Computed values

Crystal; System; Theory; Remark; Reaction energy of the ligand uptake step [eV]
F-covered monoclinic ZrO2(-111), 18.0 F atoms/nm²; "reaction ZrCl2* + F* + SiCl4(g) → ZrCl3* + SiFCl3(g) at a top Zr atom (originally bonded to 6 F; already out on the surface, 6.4 Å from its lattice site), rebuilt surface structure, A_cell = 1.33 nm²"; HSE06-D3(BJ)//r2SCAN+rVV10; "not checked against measurements; the surface has many rebuilt forms, and lower ones may exist; the surface is metastable, as it has a lower form"; -0.29